DFT results

L12 Cu₃Pd, r²SCAN geometry by LAK -> specific Sharvin conductance, (001) plane 0.887 ×10¹⁵ S/m², specific Sharvin conductance, (110) plane 0.959 ×10¹⁵ S/m², specific Sharvin conductance, (111) plane 0.931 ×10¹⁵ S/m²